{"compound": "PdF3", "space_group": "P321", "system": "(10-10) surface, 10.9 Å film", "method": "DFT-LDA", "work function [eV]": 8.15}
{"compound": "hexagonal GaHf6Sb2", "space_group": "No. 189", "system": "As_Sb center, site fraction 1/6", "method": "r2SCAN meta-GGA", "lattice constant a [Å]": 7.471, "lattice constant c [Å]": 3.873, "mean distance from the doped site to its 9 nearest neighbours [Å]": 2.898, "change in volume per atom [%]": -1.407}